With WC, we obtain for MoW2Mn6Si3 (C2/m, no. 12) a D(E) averaged from about 0.4 eV below to about 0.4 eV above EF of 0.543 states/eV per atom.
With DFT (r2SCAN), we obtain for the point defect Cd_Ge in L12 Fe3Ge (1-in-8 replacement) a D(E) averaged from about 0.4 eV below to about 0.4 eV above EF of 0.494 states/eV per atom, an electron spin polarization in an energy window around EF of -6.56 %, a total magnetization of the cell of 61.59 μB and a max. atomic spin moment ms of 2.732 μB.
Calculations on the neutral point defect Cu_Y in MgYCu4 (F-43m, no. 216) (supercell size: 24 atoms) with DFT (r2SCAN) yield a D(E) averaged from about 0.4 eV below to about 0.4 eV above EF of 0.454 states/eV per atom.
With DFT-LDA, we obtain for the neutral point defect C_i in MgSc2Ge2 (P4/mbm, no. 127) (supercell size: 30 atoms) a D(E) averaged from about 0.4 eV below to about 0.4 eV above EF of 0.376 states/eV per atom.
With rVV10, we obtain for PuNiGa (P31m, no. 157) (remark: not the ground state) a D(E) averaged from about 0.4 eV below to about 0.4 eV above EF of 1.995 states/eV per atom, an electron spin polarization in an energy window around EF of 71.50 % and a max. atomic spin moment ms of 4.907 μB.
Calculations on the point defect Ca_Mg in BaMg2Ag4 (I4/mmm, no. 139) (1-in-8 replacement) with hybrid DFT (HSE06) yield a D(E) averaged from about 0.4 eV below to about 0.4 eV above EF of 0.353 states/eV per atom.
With DFT (r2SCAN), we obtain for P substituting for Se (next to 2 Cu and 2 Rh) in Cu2RhSe4 (P2/m) (1 in 16) a D(E) averaged from about 0.4 eV below to about 0.4 eV above EF of 0.387 states/eV per atom.
With MVS, we obtain for a neutral Cu vacancy in Sc2CuGa2 (C2/m) (30-atom cell) a D(E) averaged from about 0.4 eV below to about 0.4 eV above EF of 0.568 states/eV per atom.
With hybrid DFT (HSE06), we obtain for the point defect Rh_V in L12 VPd3 (1-in-8 replacement) (remark: doubtful: the cell isn't fully relaxed) a D(E) averaged from about 0.4 eV below to about 0.4 eV above EF of 0.567 states/eV per atom, an electron spin polarization in an energy window around EF of 30.66 %, a total magnetization of the cell of 16.79 μB and a max. atomic spin moment ms of 2.243 μB.
With r2SCAN+SOC, we obtain for Hf6O (R-3) a D(E) averaged from about 0.4 eV below to about 0.4 eV above EF of 0.514 states/eV per atom.
With hybrid DFT (HSE06), we obtain for a neutral Bi vacancy in Sc4BiSb2 (I-42d) (28-atom cell) a D(E) averaged from about 0.4 eV below to about 0.4 eV above EF of 0.904 states/eV per atom.
Calculations on the neutral point defect V_C in Ti2C (dititanium carbide) (P-3m1, no. 164) (supercell size: 27 atoms) with HISS yield a D(E) averaged from about 0.4 eV below to about 0.4 eV above EF of 0.536 states/eV per atom.
With hybrid DFT (HSE06), we obtain for a neutral Au vacancy (site 1 of 3) in Sr2Au4AgSn3 (P-4m2) (30-atom cell) a D(E) averaged from about 0.4 eV below to about 0.4 eV above EF of 0.341 states/eV per atom.
With hybrid DFT (HSE06), we obtain for Ag substituting for Cu in Nb4CuSi (P4/mcc) (1 in 8) a D(E) averaged from about 0.4 eV below to about 0.4 eV above EF of 0.662 states/eV per atom.
Calculations on the neutral point defect B_Mn in TaMnB4 (P6/mmm, no. 191) (supercell size: 48 atoms) with r2SCAN+rVV10 yield a D(E) averaged from about 0.4 eV below to about 0.4 eV above EF of 0.252 states/eV per atom, an electron spin polarization in an energy window around EF of -5.34 % and a max. atomic spin moment ms of 2.982 μB.
With vdW-DF3-opt1, we obtain for Cu3SbSe4 (P-43m, no. 215) a D(E) averaged from about 0.4 eV below to about 0.4 eV above EF of 0.446 states/eV per atom.
Calculations on the neutral point defect Ge_Si (site 8 of 8) in Si2CGe (Cm, no. 8) (supercell size: 48 atoms) with BEEF-vdW yield a D(E) averaged from about 0.4 eV below to about 0.4 eV above EF of 0.161 states/eV per atom.
Calculations on Nb7Rh6 (R-3m, no. 166) with DFT (PBEsol) yield a D(E) averaged from about 0.4 eV below to about 0.4 eV above EF of 0.890 states/eV per atom, a Voigt–Reuss–Hill shear modulus of 110.0 GPa, an aggregate Young's modulus Y (VRH) of 286.6 GPa, an elastic stiffness constant C11 of 418.4 GPa, an elastic stiffness constant C12 of 142.0 GPa and an elastic stiffness constant C13 of 158.1 GPa.
With hybrid DFT (HSE06), we obtain for Ni2Cu2Al2In (Amm2, no. 38) a D(E) averaged from about 0.4 eV below to about 0.4 eV above EF of 0.255 states/eV per atom.
Calculations on Ti5VC3N3 (Pm, no. 6) with DFT-LDA yield a D(E) averaged from about 0.4 eV below to about 0.4 eV above EF of 0.382 states/eV per atom.
With BLYP, we obtain for RuRhAl2 (P4/mmm, no. 123) a D(E) averaged from about 0.4 eV below to about 0.4 eV above EF of 0.475 states/eV per atom.
With HSE12, we obtain for Fe2Pd8Au (C2/m) a D(E) averaged from about 0.4 eV below to about 0.4 eV above EF of 0.343 states/eV per atom, an electron spin polarization in an energy window around EF of -43.39 % and a max. atomic spin moment ms of 3.914 μB.
Calculations on TaNbNi8Al2 (P-4m2) with DFT (r2SCAN) yield a D(E) averaged from about 0.4 eV below to about 0.4 eV above EF of 0.802 states/eV per atom and a formation energy referenced to the F-43m phases of NbNi4Al and TaNi4Al of -0.291 meV per atom.
With DFT (PBEsol), we obtain for the neutral point defect V_Ir (site 2 of 3) in Ti6WIr5 (Cmmm, no. 65) (supercell size: 36 atoms) a D(E) averaged from about 0.4 eV below to about 0.4 eV above EF of 0.768 states/eV per atom.